First-principles data

Compound; Space group; System; Functional; Remark; Result
Mo4S2Se3Te3; P1; Bi substituting for Te (site 2 of 3), 1 in 6; HSE06+D3(BJ); doubtful: it includes the strain energy of another functional's geometry; substitutional energy 1.4 eV
monoclinic V2Sn3Se10; C2/m; -; rVV10; -; "near-Fermi-level density of states (DOS, window half-width ≈ 0.4 eV) 0.631 states/eV per atom; spin polarization ratio near the Fermi energy 40.44 %; maximum spin magnetic moment on a single atom 1.045 μB"